Calculated properties

HSE06+D3 run on C7BrF4N (Pna21) finished: longest distance from Br to its first shell of neighbours = 1.856 Å
r2SCAN+D3(BJ) run on AuSe2Br6 (P-1, #2), at 4 GPa (remark: doubtful) finished: longest distance from Br to its first shell of neighbours = 2.570 Å
rVV10 run on C5H5BrNO4Re (P-1, #2), at 3 GPa finished: longest distance from Br to its first shell of neighbours = 1.896 Å, change in volume = -11.58 %
HSE06 run on LiSb3O4Br2 (Amm2, #38), +1% isotropic strain within the (100) plane finished: longest distance from Br to its first shell of neighbours = 4.414 Å, strain normal to the (100) plane = -0.174 %